## hydroxylated (0001) surface of α-Al$_{2}$O$_{3}$ with a bridging OH density of 15.3 nm⁻², Cl atom (in Cl2Hf; bonded to Hf) of the adsorbed product of the step O-H* + O-HfCl3* → (O)2HfCl2* + HCl (earlier: HfCl4 binds at O-H and loses Cl as HCl), areal coverage of 0.73 per square nanometer
PBEsol ΔSCF on r²SCAN+rVV10 geometries results
remark: its lab check passed, but had no case like this; the product may have lower forms
E$_{B}$(Cl 2p3/2) (adsorbate-free surface E$_{vac}$ = 0, calibrated to one experimental line): 202.38 eV

## clean (111) surface of iridium, Cl atom (bonded to B) of intact adsorbed BCl3, areal coverage of 0.98 per square nanometer
PBEsol ΔSCF on r²SCAN+rVV10 geometries results
remark: its lab check passed, but had no case like this; at best metastable, as a reacted form is lower
Cl 2p3/2 core-electron binding energy (CEBE) from E$_{F}$ on a scale anchored to one measured line: 198.52 eV

## bare Mo(110), Cl atom (in Cl3W; bonded to W, and to 2 Mo of the surface; Cl-W 2.44 Å, Cl-surface Mo 2.60 to 2.65 Å) of the adsorbed product of the step WCl4* → WCl3* + Cl* (earlier: WCl5 dissociates at its bond to Cl), coverage 0.89 per nm²
RPBE ΔSCF on r²SCAN+rVV10 geometries results
remark: its lab check passed, but had no case like this; the product may have lower forms
Cl 2p3/2 core-electron binding energy (CEBE) from E$_{F}$ on a scale anchored to one measured line: 199.72 eV

## surface-hydroxylated m-HfO$_{2}$($\bar{1}$11) (2.3 OH_t and 2.3 OH_br per nm²), Cl atom (bonded to Zr, and to 2 Hf of the surface) of intact adsorbed ZrCl4, areal coverage of 0.76 per square nanometer
PBEsol ΔSCF on r²SCAN+rVV10 geometries results
remark: its lab check passed, but had no case like this; at best metastable, as a reacted form is lower; a bond of the surface opens
E$_{B}$(Cl 2p3/2) (adsorbate-free surface E$_{vac}$ = 0, calibrated to one experimental line): 203.57 eV

## a-Si$_{3}$N$_{4}$ with 4.3 NH$_{2}$/nm² and 4.3 NH/nm², Cl atom (bonded to B; one of 3 alike) of intact adsorbed BCl3, areal coverage of 0.86 per square nanometer
r²SCAN ΔSCF on r²SCAN+rVV10 geometries results
remark: its lab check passed, but had no case like this; one small patch, and a learned potential made the glass; the surface is metastable, as it has a lower form
E$_{B}$(Cl 2p3/2) (adsorbate-free surface E$_{vac}$ = 0, calibrated to one experimental line): 202.86 eV

## Si(100)-(2×1), with one NH2 and one H on each dimer, and every NH2 on the same side of the row, Cl atom (no bond to the surface; accepting 2 H bonds from N) of reacted Cl2 (split into Cl (on Si) and Cl (with no bond to the surface)), coverage 0.85 per nm²
r²SCAN ΔSCF on r²SCAN+rVV10 geometries results
remark: other products may be lower
E$_{B}$(Cl 2p3/2) (adsorbate-free surface E$_{vac}$ = 0, calibrated to one experimental line): 200.93 eV

## (101) face of alpha-cristobalite SiO$_{2}$ carrying 4.9 hydroxyls per square nanometre as single silanols, Cl atom (in Cl3H2MoN; bonded to Mo; accepting 2 H bonds from O) of the adsorbed product of the step O-MoCl4* + NH3 → O-MoCl3(NH2)* + HCl (earlier: MoCl5 binds at O-H and loses Cl as HCl), areal coverage of 0.61 per square nanometer
r²SCAN ΔSCF on r²SCAN+rVV10 geometries results
remark: its lab check passed, but had no case like this; the product may have lower forms
E$_{B}$(Cl 2p3/2) (adsorbate-free surface E$_{vac}$ = 0, calibrated to one experimental line): 204.54 eV

## clean RuAl(110), Cl atom (bonded to W; one of 3 alike) of intact adsorbed WCl6, areal coverage of 1.00 per square nanometer
RPBE ΔSCF on r²SCAN+rVV10 geometries results
remark: its lab check passed, but had no case like this; at best metastable, as a reacted form is lower; a charge-transfer final state, so the main line may lie higher
Cl 2p3/2 core-electron binding energy (CEBE) from E$_{F}$ on a scale anchored to one measured line: 198.04 eV

## (2×2)-O/Ru(0001) (0.25 ML, hcp hollow), Cl atom (bonded to Ta, and to 2 Ru of the surface) of intact adsorbed TaCl5, areal coverage of 0.99 per square nanometer
PBEsol ΔSCF on r²SCAN+rVV10 geometries results
remark: its lab check passed, but had no case like this
Cl 2p3/2 core-electron binding energy (CEBE) from E$_{F}$ on a scale anchored to one measured line: 198.95 eV

## clean AlN(10$\bar{1}$0), Cl atom (bonded to Al of the surface) of reacted BCl3 (split into BCl2 (on Al and N) and Cl (on Al)), areal coverage of 1.08 per square nanometer
HSE06 ΔSCF on r²SCAN+rVV10 geometries results
remark: its lab check passed, but had no case like this; other products may be lower
E$_{B}$(Cl 2p3/2) (adsorbate-free surface E$_{vac}$ = 0, calibrated to one experimental line): 202.88 eV

## bare monoclinic ZrO2(-111), Cl atom (bonded to Hf) of intact adsorbed HfCl4, coverage 0.75 per nm²
r²SCAN ΔSCF on r²SCAN+rVV10 geometries results
remark: its lab check passed, but had no case like this; partly dissociated, with a bond stretched by over 18%
E$_{B}$(Cl 2p3/2) (adsorbate-free surface E$_{vac}$ = 0, calibrated to one experimental line): 203.60 eV

## bare CoSi2(111), ending in a Si-Co-Si trilayer, Cl atom (bonded to Si of the surface) of reacted ClF3 (split into Cl (on Si) and 3 × F (on Si)), coverage 0.91 per nm²
RPBE ΔSCF on r²SCAN+rVV10 geometries results
remark: its lab check passed, but had no case like this; other products may be lower
Cl 2p3/2 core-electron binding energy (CEBE) from E$_{F}$ on a scale anchored to one measured line: 198.64 eV